DFT results

compound & symmetry & case & theory & calculated band gap [eV] \\
\hline
Sn₂Ge₂STe₃ & R3m, rhombohedral & +1.5% biaxial strain parallel to (0001) & PBE0 & 1.20 \\